Formula & Space group & Method & Mean density of states in a window of roughly ±0.2 eV centred on EF [states/eV per atom] & avg. Fermi velocity vF [10⁵ m/s] & Hill shear modulus [GPa] & Young's modulus (Voigt–Reuss–Hill average) [GPa] & Elastic stiffness constant C11 [GPa] & Elastic stiffness constant C12 [GPa] \\
\hline
PdAl & R-3m & PBEsol & 0.274 & 9.675 & 58.18 & 155.4 & 223.1 & 114.4 \\